Q: What does DFT (PBEsol) give for B4 MgS (hexagonal wurtzite as starting point)?
A: The S-wave velocity of the polycrystalline material is 2.927 km/s and the θ_D from the mean sound velocity is 347.5 K.

Task: estimate the hybrid DFT (HSE06) result for Hg7S6Se (Imm2).
Answer: calculated smallest valence-to-conduction band gap at the same k-point 0.243 eV

Q: What does PET-OMAD-S (machine-learned potential) give for Mo3Zr3Si2 (R32)?
A: The average volume per atom is 16.6 A^3/atom.

Q: What does PBE+D3(BJ) give for ZnSiN2 (R3m)?
A: The hole eff. mass (directional harmonic avg.) is 0.575 mₑ.